DFT results

Calculations on Ta at the (11-21)[1-100] symmetric tilt grain boundary in hcp Ru (substituting for Ru, 2.39 solute atoms per nm²) with DFT (r2SCAN) yield a closest Ta-Ru approach of 2.53 Å, a q_Bader(Ta solute) of 1.40 e and a grain boundary expansion relative to the clean boundary, measured along the boundary normal of 0.04 Å.